Computed values

Crystal, Symmetry, Method, Result
Sc2AuIn, #225, r2SCAN, R(450 nm) 41 %; R(550 nm) 43 %; R(633 nm) 41 %; R(650 nm) 41 %
Fe3W4N8, #12, r2SCAN, number of electrons in occupied 3d states per Fe atom 6.2; occupied Fe 3d band centre relative to E_F -3.88 eV; number of electrons in occupied 5d states per W atom 4.0; occupied W 5d band centre relative to E_F -4.14 eV; number of electrons in occupied 2p states per N atom 4.2; occupied N 2p band centre relative to E_F -4.68 eV
Na3Sn2Cl7, Cmc21, r²SCAN+rVV10, average volume of sodium atoms by Bader partitioning 10.0 Å^3; average volume of tin atoms by Bader partitioning 23.3 Å^3; average volume of chlorine atoms by Bader partitioning 33.1 Å^3
PtSO4, #72, r²SCAN+rVV10 shifted to the HSE06 gap, refractive index n (λ → ∞) 1.93; ε_∞ 3.72; index of refraction at 589 nm 1.96; long-wavelength birefringence 0.176; birefringence at 589 nm 0.196; Abbe value 37
Cs2HgOsF6, #12, r2SCAN, total magnetic moment per atom 0.20 μB per atom
NdRu2Si2, #139, r2SCAN, "absorption cross section per particle volume (C_abs/V) for a small sphere immersed in water, 400 to 700 nm 18 μm²/μm³; absorption cross section per particle volume (C_abs/V) for a small sphere immersed in water, 700 to 1350 nm 8.3 μm²/μm³"
YRuAl, Pnma, r2SCAN, "color coordinate L* 84; a* value -1; CIELAB yellow-blue coordinate b* 4; CIE 1976 a,b chroma 4"
CePdPb, #189, r2SCAN, free-carrier plasma frequency 2.16 eV; root-mean-square Fermi velocity 3.39 ×10⁵ m/s; λ × ρ_0 38.1 ×10⁻¹⁶ Ω m²; lowest plasma frequency ω_p 1.81 eV; Drude plasma energy (maximum over directions) 2.73 eV; resistivity × MFP along the best axis 22.9 ×10⁻¹⁶ Ω m²
Ba3Ge2Sb2, #71, r²SCAN+rVV10, imaginary part of the interband dielectric function at 3 eV 11; imaginary part of the interband dielectric function at 5 eV 7.1
K3ReO4, I-42m, r2SCAN, total magnetic moment per atom 0.00 μB per atom
TaFeRuIr, #47, r2SCAN, elastic stiffness C11 378 GPa; elastic stiffness C12 250 GPa; elastic stiffness C13 250 GPa; elastic stiffness C22 340 GPa; elastic stiffness C23 145 GPa; elastic stiffness C33 352 GPa
ZrPt5, #65, r2SCAN, N(E_F) including spin-orbit coupling 0.64 per eV per atom; SOC-corrected cohesive energy 5.95 eV atom⁻¹
NbPtGa, #216, r2SCAN, elastic stiffness C11 250 GPa; elastic stiffness C12 147 GPa; elastic stiffness C44 95.2 GPa
Sr2MnRh4Ge3, #115, r2SCAN, average volume of strontium atoms by Bader partitioning 17.3 Å^3; average volume of manganese atoms by Bader partitioning 13.4 Å^3; average volume of rhodium atoms by Bader partitioning 21.5 Å^3; average volume of germanium atoms by Bader partitioning 17.7 Å^3
Rb3KAu2Sb2, #6, r²SCAN+rVV10, average volume of rubidium atoms by Bader partitioning 30.5 Å^3; average volume of potassium atoms by Bader partitioning 24.6 Å^3; average volume of gold atoms by Bader partitioning 36.4 Å^3; average volume of antimony atoms by Bader partitioning 48.1 Å^3
CrPt6Au, #123, r2SCAN, E_form -0.16 eV atom⁻¹
Sc2Mg5Zr, I4/mmm, r2SCAN, μ_Sc 0.33 Bohr magnetons; μ_Zr -0.08 Bohr magnetons
TaHS, #164, r²SCAN+rVV10, avg. Bader charge (Ta) 1.44 e; avg. Bader charge (H) -0.59 e; avg. Bader charge (S) -0.85 e
Sr2PtAs3, Fmmm, r²SCAN+rVV10, theoretical band gap 0.00 eV
BiMnO2Cl, #11, r²SCAN+U+rVV10, hull distance 29 meV per atom; density ρ 6.21 g/cm3; spin-orbit-corrected formation energy per atom -1.570 eV atom⁻¹
C8H10Cu2F4N4O2, #14, r²SCAN+rVV10, "K/μ 2.89; longitudinal elastic wave velocity (v_l) 4.29 km s⁻¹; transverse speed of sound 2.09 km s⁻¹; average elastic wave velocity v_m 2.34 km s⁻¹; Θ_D 335 K; κ_L,min 1.1 W/mK"
CsBa2Ti2F11, #119, r²SCAN+U, theoretical band gap 1.97 eV
YB5O9, P21/c, r2SCAN, bulk modulus 94 GPa
MgPd2PtO6, #65, r2SCAN, elastic stiffness C44 30.0 GPa; elastic stiffness C55 69.2 GPa; elastic stiffness C66 112 GPa